DFT results

compound & space group & case & theory & remark & result \\
\hline
SmPd₂Pb & No. 51 & - & r²SCAN & - & modulus of rigidity 26 GPa; Young's modulus (Y) 70 GPa \\
MoFe₆Sb₄ & No. 107 & - & r²SCAN & - & modulus of rigidity 26 GPa; Young's modulus (Y) 69 GPa \\
PbRh₃O₆ & No. 63 & (001) surface plane & r²SCAN & - & work function Φ 3.92 eV \\
GdHf₃Ti₇TaO₂₄ & No. 6 & - & r²SCAN & the magnetic order is undecided & net magnetic moment μ 0.19 Bohr magnetons per atom \\